First-principles data

r2SCAN+rVV10 run on GeSe2 (amorphous), reaction Ge-Se + HCl → Ge-Cl + H-Se of one molecule with one Ge-Se bond, at the saddle point for breaking a typical 2.36 Å bond between the Ge under attack (4 Se neighbors) and the leaving Se (2 Ge neighbors, bond angle 102°) (remark: a learned potential made the glass) finished: attacked-Ge Bader charge = 1.01 e, Bader charge on the leaving Se atom = -0.30 e, atoms-in-molecules (AIM) net charge of the molecule's chlorine = -0.58 e, net Bader charge on the transferring H = 0.18 e
r2SCAN+rVV10 run on GeSe (amorphous), reaction Ge-Se + NH3 → Ge-NH2 + H-Se of one molecule with one Ge-Se bond, at one 2.4 Å bond picked as typical, with the attacked Ge bonded to 2 Se and 2 Ge, and the leaving Se to 2 Ge at an angle of 96° to the bond, at the transition state (remark: a learned potential made the glass; the highest of 2 saddles; the attacked bond doesn't fully break) finished: attacked-Ge Bader charge = 0.67 e, Bader charge on the leaving Se atom = -0.35 e, atoms-in-molecules (AIM) net charge of the molecule's nitrogen = -1.34 e, net Bader charge on the transferring H = 0.05 e